Computed values

DFT (PBEsol) gives Sr3WS6 (space group C2/m) (remark: doubtful: the gap is so narrow that the bands may be inverted) a CBM effective mass of 0.35 m_e.
DFT (PBEsol) predicts that PtRu2NiGe4 (space group Pm) has a volume per atom of 14.7 Å3/atom.
DFT (r2SCAN) gives Pb2Zn3SnS6 (space group P3m1) (remark: doubtful: it relaxed to a cell whose proportions differ from the given one's by over 8%) an enthalpy of formation of -0.62 eV atom⁻¹.
r2SCAN+D3(BJ) gives C6H18B3Cl6N3Ge3 (space group R3c) a CBM effective mass of 0.99 m_e.
PET-MAD-S 1.6 (machine-learned potential) gives KAlS2 (space group C2) a bulk modulus B of 18 GPa.
DFT (r2SCAN) predicts that Ta7Ni (space group I4/mmm) (P = 4.5 GPa) has a volume change of -2.084 %.
DFT (r2SCAN) predicts that Ca2BiI (space group R-3m) has a θD from the mean sound velocity of 176.0 K.
BLYP predicts that TiRhCu2 (space group I4/mmm) (+3% uniaxial deformation along [100]) has a volume per atom of 14.1 Å3/atom.